Computed values

At the r²SCAN+SOC level, an AsLaNZn(112̄0) slab in R3m (7.9-Å-thick slab) shows a density of states within about 0.2 eV of the Fermi level of 0.649 states/eV per atom.